SnAs2O7 (P2_1/c)
functional: DFT (r2SCAN)
linear pressure coefficient of Eg: 62.5 meV/GPa
calculated slope of Eg versus the natural logarithm of volume: -2.30 eV
calculated direct band gap deformation potential ∂Eg,dir/∂ln V: -2.30 eV
incompressibility K: 36.9 GPa

matlockite-type NdOCl
functional: DFT (r2SCAN)
remark: 4f levels left out
linear pressure coefficient of Eg: -50.1 meV/GPa
calculated slope of Eg versus the natural logarithm of volume: 4.13 eV
calculated direct band gap deformation potential ∂Eg,dir/∂ln V: 3.96 eV
incompressibility K: 82.5 GPa